Computed values

Q: What does rev-vdW-DF2 give for atomic O adsorbed on Ru(0001) precovered with 1.3 cod per nm² (1.59 nm² cell, cod: 1,5-cyclooctadiene) (remark: this method missed its lab check on clean surfaces; the clean surface's cell may differ in width)?
A: The ΔE_ads relative to the clean surface (positive = weaker adsorption) is 0.05 eV.

Q: What does DD-r²SCAN give for Sb at the Zn position (SbZn) in cubic ZnTe (M_tot = 1 μ_B at q = 0, M_tot = 0 μ_B at q = -1) (remark: such values missed their lab check)?
A: The ΔE_rel at q = 0, initial geometry q = -1 is 0.75 eV and the ΔE_rel at q = -1, initial geometry q = 0 is 0.49 eV.